Calculated properties

A Ga atom (with a share of the trapped electrons; neighbours O at 1.88, 1.93 and 1.97 Å; nearest metal Ga at 3.12 Å; 1.76 Å from the defect) at an O vacancy (charge 0; the missing O was bonded to 1 In and 3 Ga; nearest metals Ga at 1.8 Å, Ga at 2.3 Å, Ga at 2.3 Å, In at 2.4 Å and Ga at 3.6 Å) in a-InGaZnO4 was studied in HSE06 ΔSCF on r²SCAN geometries (remark: not checked against measurements; a learned potential made the glass; it may ionize in a larger cell), where its Ga 2p core-level binding energy shift relative to the Ga average in the defect-free film equals -1.29 eV.